DFT results

We ran PBEsol+D3 on Zn2SeTe in R3m and found that its energy relative to the P3m1 structure is -3.43 meV/atom.

When HfZnN2 in I-42d is calculated with LDA (remark: doubtful: it includes the strain energy of another functional's geometry), the energy relative to the P3m1 structure is 126.3 meV/atom.